crystal & space group & system & functional & remark & result \\
\hline
Ti4PtLi & P4/mmm & - & r2SCAN meta-GGA & - & volume 16.7 Å³/atom \\
BaSrAuP & F-43m & - & DFT (PBEsol) & - & volume 27.3 Å³/atom \\
TiMoPt2Al4 & Pmmm & - & r2SCAN meta-GGA & - & lattice constant a 3.514 Å; lattice constant b 4.009 Å; lattice constant c 8.482 Å; density 8.921 g/cm³; mean distance to the nearest neighbour 2.667 Å \\
Rh4As4SO3 & Cm & - & HISS & - & volume 14.2 Å³/atom \\
Mg3NF3 & Pm-3m & - & DFT (PBEsol) & - & bulk modulus 115 GPa \\
Y3InSc4Te4 & I4mm & - & TM & - & density of states within about 0.4 eV of the Fermi level 0.886 states/eV per atom \\
SnPtS4 & P-3m1 & uniaxially strained by +1.5% along [1-100] & HSE06+D3(BJ) & - & computed band gap 1.48 eV \\
sodium tetrachloroindate (NaInCl4) & I-4 & - & DSH & - & computed band gap 7.74 eV \\
TiRhCuPb & F-43m & - & BEEF-vdW & - & lowest optical phonon at the zone centre (negative if imaginary) 100.6 cm⁻¹ \\
ordered AuAlSe1.5Te0.5 & C2 & pressure: 4 GPa & HSE06 hybrid DFT & - & computed smallest direct gap 2.262 eV \\
Na2SrSnCl6 & R3 & - & PBEsol+D3 & doubtful: it relaxed to a cell whose proportions differ from the given one's by over 8% & elastic Debye temperature 169.0 K \\
YZrCu2 & Fm-3m & - & DFT (PBEsol) & - & bulk modulus 99 GPa \\